Calculated properties

crystal; system; theory; remark; result
the reaction Ti(CH3)Cl3* → TiCl3* + CH3* on Al-terminated Al3Ti(110) precovered with 17.1 H per nm²; 1.4 nm² cell; r²SCAN+rVV10//rev-vdW-DF2; "the same calculation in rev-vdW-DF2 missed its lab check on clean surfaces' barriers; the saddle has no imaginary mode on a rigid slab; the layer rearranges into a higher form than its reference, and a lower one may exist; the search may have missed a lower arrangement of the layer"; reaction barrier measured from the adsorbed reactant 0.04 eV
SiHCl3* → SiHCl2* + Cl* step on Ni/Si-terminated NiSi(111) carrying 1.9 preadsorbed acetylacetonate (acac) ligands per nm²; 1.54 nm² cell, acac: acetylacetonate; rev-vdW-DF2; "this method missed its lab check on clean surfaces' barriers; the path may rise further; only an estimate, as no saddle converged"; "reaction barrier measured from the adsorbed reactant 0.40 eV; reverse reaction barrier with respect to separately adsorbed products 1.58 eV; energy of the activated complex relative to the reactant in the gas phase -0.08 eV"
cyclo[CH2CH2CH2CH2CH2CH2]* → cyclo[CH2CH2CH2CH2CH2CH]* + H* on the Si-terminated C49-TiSi2(021) surface (a < c < b setting); -; optB88-vdW//rev-vdW-DF2; the same calculation in rev-vdW-DF2 missed its lab check; "reaction barrier measured from the adsorbed reactant 1.49 eV; energy of the activated complex relative to the reactant in the gas phase 0.98 eV"
cyclo[CH2CH2CH2CH2CH]* → cyclo[CH2CH2CH2CHCH]* + H* on the Mo/Si-terminated tetragonal MoSi2(110) surface; -; r²SCAN+rVV10//rev-vdW-DF2; "the same calculation in rev-vdW-DF2 missed its lab check; only an estimate, as no saddle converged"; reaction barrier measured from the adsorbed reactant 0.57 eV
reaction Co(acac)3* → Co(acac)2* + acac* on Si-terminated CoSi2(111) precovered with 6.1 H per nm²; 1.49 nm² cell, acac: acetylacetonate; rev-vdW-DF2; "this method missed its lab check on clean surfaces' barriers; DFT didn't follow the whole path"; "reaction barrier measured from the adsorbed reactant 0.90 eV; energy of the activated complex relative to the reactant in the gas phase 0.19 eV"
the reaction Cu(P(CH3)3)(Cp)* → Cu(P(CH3)3)* + (Cp)* on Al-terminated θ-CuAl2(001) precovered with 2.7 CH3CH(CH2)CH3 per nm²; 1.83 nm² cell; RPBE//rev-vdW-DF2; "the surface itself rearranges; a bond is so stretched that an adsorbate may be little more than its pieces; the layer rearranges into a higher form than its reference, and a lower one may exist; the saddle has no imaginary mode on a rigid slab; the search may have missed a lower arrangement of the layer; the reactant is unbound in this method, so this means little"; reaction barrier measured from the adsorbed reactant 0.18 eV
reaction HCHO* → CH2* + O* on Ir(111) precovered with 1.9 hfac per nm²; 1.61 nm² cell, hfac: hexafluoroacetylacetonate; rev-vdW-DF2; this method missed its lab check on clean surfaces' barriers; "reaction barrier measured from the adsorbed reactant 1.22 eV; reverse reaction barrier with respect to separately adsorbed products 1.28 eV"
the reaction Ru(C6H6)(chd)* → Ru(cyclo[CCHCHCHCHCH])(chd)* + H* on Ru(10-15) precovered with 1.2 chd per nm²; 1.69 nm² cell, chd: 1,3-cyclohexadiene; r²SCAN+rVV10//rev-vdW-DF2; "the same calculation in rev-vdW-DF2 missed its lab check on clean surfaces' barriers; an adsorbate's ring lies on the surface, and has nearly left its metal"; reaction barrier measured from the adsorbed reactant 0.70 eV
reaction Rh(MeCp)(chd)* → Rh(MeCp)* + chd* on Rh(211) precovered with 7.9 O per nm²; 1.78 nm² cell, chd: 1,3-cyclohexadiene; optB88-vdW//rev-vdW-DF2; "the same calculation in rev-vdW-DF2 missed its lab check on clean surfaces' barriers; the layer rearranges into a higher form than its reference, and a lower one may exist; an adsorbate's ring lies on the surface, and has nearly left its metal; the barrier may be too high, as the path starts above the reactants' lowest state; the surface itself rearranges"; reaction barrier measured from the adsorbed reactant 0.78 eV
*PtF3 → *PtF2 + *F over Pt(111); -; rev-vdW-DF2; this method missed its lab check; reaction barrier measured from the adsorbed reactant 0.92 eV
Zr(CH3)Cl3* → ZrCl3* + CH3* on D0₂₃ ZrAl3(110) (Al-terminated); -; rev-vdW-DF2; "this method missed its lab check; the saddle has no imaginary mode on a rigid slab"; reaction barrier measured from the adsorbed reactant 0.68 eV
SiH3CH3(ads) → CH3(ads) + SiH3(ads) on NbSi2(10-12) (Si termination, Si precoverage 13.7 nm⁻²); in-plane cell area 1.53 nm²; r²SCAN+rVV10//rev-vdW-DF2; "the same calculation in rev-vdW-DF2 missed its lab check on clean surfaces' barriers; the layer has a lower arrangement that the search missed"; "reaction barrier measured from the adsorbed reactant 1.55 eV; energy of the activated complex relative to the reactant in the gas phase 1.19 eV"
reaction Mo(CH2CHCH2)Cp(CO)2* → Mo(cyclo[CCHCHCHCH])(CH2CHCH2)(CO)2* + H* on Mo(110) precovered with 4.6 O per nm²; in-plane cell area 1.75 nm²; optB88-vdW//rev-vdW-DF2; "the same calculation in rev-vdW-DF2 missed its lab check on clean surfaces' barriers; the barrier may be too high, as the path starts above the reactants' lowest state"; "reaction barrier measured from the adsorbed reactant 1.64 eV; change in apparent activation energy relative to the clean surface, both measured from the gas phase 0.99 eV"
reaction CoCp2* → Co(Cp)* + (Cp)* on Co/Si-terminated CoSi(100) precovered with 20.5 Co per nm²; in-plane cell area 1.56 nm²; RPBE//rev-vdW-DF2; "may include the slab's own magnetism; it may split as it lands; the path may rise further; only an estimate, as no saddle converged"; reaction barrier measured from the adsorbed reactant 1.65 eV
surface decomposition of AlClI* to AlI* + Cl* on the Al termination of Ni2Al3(10-11); -; optB88-vdW//rev-vdW-DF2; the same calculation in rev-vdW-DF2 missed its lab check; reaction barrier measured from the adsorbed reactant 0.29 eV
*CH3C(CH)(CH3)NH2 → *CH3C(C)(CH3)NH2 + *H over W(110); -; rev-vdW-DF2; this method missed its lab check; reaction barrier measured from the adsorbed reactant 0.24 eV